r²SCAN gives a Zn atom (bonded to 3 O; to 4 O without the defect; 3.75 Å from the defect) at an O vacancy (charge 0; the missing O was bonded to 1 In, 1 Ga and 1 Zn; nearest metals Zn at 1.3 Å, Ga at 2.0 Å, In at 2.4 Å, Ga at 3.2 Å and Ga at 3.5 Å) in melt-quenched amorphous InGaZnO4 (quench rate 270 K/ps) (remark: such values missed their lab check; a learned potential made the glass) a ⁶⁷Zn quadrupolar coupling constant C_Q of 42.8 MHz and an asymmetry ηQ of the quadrupole coupling tensor of 0.39.